Calculated properties

Task: estimate the PBE+D3 result for a neutral silicon-on-germanium antisite in Sn2GeSi (space group No. 115) (32-atom supercell at +0.5% (001) epitaxial strain).
Answer: calculated E_LUMO − E_HOMO 0.037 eV

Q: What does LDA give for InScSe3 (space group No. 194)?
A: The calculated E_LUMO − E_HOMO is 0.027 eV.

Q: What does PBEsol0 give for a neutral vacant oxygen site (next to 5 Na and 1 Pb) in sodium plumbite (Na2PbO2) (space group No. 19) (periodic cell with 40 atoms)?
A: The calculated E_LUMO − E_HOMO is 2.048 eV.

Q: What does r2SCAN give for Na2Cu4S3 (space group No. 12)?
A: The calculated E_LUMO − E_HOMO is 0.127 eV.